{"formula": "In0.4375Al0.5625As0.8125Sb0.1875/In0.25Al0.375Ga0.375Sb on GaSb(001)", "xc": "HSE06 + spin-orbit coupling", "electron barrier from In0.4375Al0.5625As0.8125Sb0.1875 into In0.25Al0.375Ga0.375Sb [eV]": 0.521, "hole barrier from In0.4375Al0.5625As0.8125Sb0.1875 into In0.25Al0.375Ga0.375Sb [eV]": -0.566, "calculated energy gap of In0.4375Al0.5625As0.8125Sb0.1875 [eV]": 0.977, "calculated energy gap of In0.25Al0.375Ga0.375Sb [eV]": 0.932}
{"formula": "R-3m PtCoO2(11-20) on P42/mnm CoF2(100)", "xc": "r²SCAN+rVV10", "minimum distance across the interface d_min [Å]": 1.87, "interfacial dipole energy [eV]": -1.41}
{"formula": "hexagonal GaN(11-20) with a TaO2(100) overlayer", "xc": "r²SCAN+rVV10", "minimum distance across the interface d_min [Å]": 1.85, "interfacial dipole energy [eV]": 1.31}
{"formula": "KDyS2(0001) with a CrGeTe3(0001) overlayer", "xc": "r²SCAN+rVV10", "work of separation per unit area [J m-2]": 0.29, "minimum distance across the interface d_min [Å]": 3.64, "interfacial dipole energy [eV]": 2.62}
{"formula": "Ti5Si3 on Si(001), with segregated Ir", "xc": "r²SCAN", "interfacial energy γ [J m-2]": 0.34}
{"formula": "MgGeAs2(001)/Cu2CdGeTe4(001) interface", "xc": "r²SCAN+rVV10 with HSE06 band edges", "hole barrier from MgGeAs2 into Cu2CdGeTe4 [eV]": -0.26, "electron barrier from Cu2CdGeTe4 into MgGeAs2 [eV]": 0.73}
{"formula": "TaCo2Ga on top of AlN(000-1)", "xc": "r²SCAN with HSE06 band edges", "remark": "this method failed its lab check", "n-type barrier height [eV]": 2.57, "p-type barrier height [eV]": 3.04}
{"formula": "rhombohedral LaAlO3(10-14) with a NaI(110) overlayer", "xc": "r²SCAN+rVV10", "work of separation per unit area [J m-2]": 0.54, "minimum distance across the interface d_min [Å]": 2.21, "interfacial dipole energy [eV]": -0.33}